Computed values

MoOBr2 (space group C2/m, monoclinic) by optB86b-vdW → density 5.25 g/cm³, energy above the lowest-energy combination of other phases -34 meV atom⁻¹, total density of states (TDOS) at E_F 0.44 per eV per atom
CdI (space group P-3m1) by optB86b-vdW → density 5.32 g/cm³, energy above the lowest-energy combination of other phases 45 meV atom⁻¹
Zn2BaLi2 (space group R-3m, rhombohedral) by r²SCAN → density 3.75 g/cm³, energy above the lowest-energy combination of other phases 39 meV atom⁻¹, cohesive energy 1.76 eV per atom, total density of states (TDOS) at E_F 0.54 per eV per atom
Zn2P2Se6 (space group P-31m) by rev-vdW-DF2 → density 4.82 g/cm³, energy above the lowest-energy combination of other phases 14 meV atom⁻¹
Al2Pt2La (space group I4/mmm, tetragonal) by r²SCAN → density 9.82 g/cm³, total density of states (TDOS) at E_F 0.647 per eV per atom
AlSrB4 (space group P6/mmm, hexagonal) by r²SCAN → density 4.07 g/cm³, energy above the lowest-energy combination of other phases 440 meV atom⁻¹, cohesive energy 5.06 eV per atom, total density of states (TDOS) at E_F 0.23 per eV per atom
In2PdMg2 (space group P4/mmm, tetragonal) by r²SCAN → density 6.24 g/cm³, energy above the lowest-energy combination of other phases 34 meV atom⁻¹, cohesive energy 2.82 eV per atom, total density of states (TDOS) at E_F 0.29 per eV per atom
CuCsF4 (space group I4/mcm, tetragonal) by r²SCAN → density 3.84 g/cm³, cohesive energy 3.49 eV per atom
ReAgO4 (space group I4_1/a, tetragonal) by r²SCAN → density 7.13 g/cm³, energy above the lowest-energy combination of other phases -147 meV atom⁻¹, cohesive energy 5.04 eV per atom; vs experiment: density = 7.05 g/cm³ (298 K)
GaRu2Pa (space group Fm-3m, cubic) by r²SCAN → density 12.23 g/cm³, energy above the lowest-energy combination of other phases 108 meV atom⁻¹, cohesive energy 5.98 eV per atom, total density of states (TDOS) at E_F 0.38 per eV per atom
SnAu2Li (space group Pmmn, orthorhombic) by r²SCAN → density 12.08 g/cm³, energy above the lowest-energy combination of other phases -8 meV atom⁻¹, cohesive energy 3.29 eV per atom, total density of states (TDOS) at E_F 0.24 per eV per atom
IrLi3 (space group Fm-3m, cubic) by LDA → density 7.23 g/cm³, total density of states (TDOS) at E_F 0.15 per eV per atom
TcTaSb (space group F-43m, cubic) by r²SCAN → density 11.08 g/cm³, energy above the lowest-energy combination of other phases 333 meV atom⁻¹, cohesive energy 5.64 eV per atom, total density of states (TDOS) at E_F 1.33 per eV per atom
LaRhSeO6 (space group P312) by r²SCAN → density 6.00 g/cm³, energy above the lowest-energy combination of other phases 71 meV atom⁻¹, cohesive energy 4.89 eV per atom
Cd2YbP2 (space group P-3m1, trigonal) by r²SCAN → density 7.00 g/cm³, energy above the lowest-energy combination of other phases -56 meV atom⁻¹, cohesive energy 2.91 eV per atom
TcNbSb (space group F-43m, cubic) by r²SCAN → density 8.61 g/cm³, cohesive energy 5.22 eV per atom, total density of states (TDOS) at E_F 1.184 per eV per atom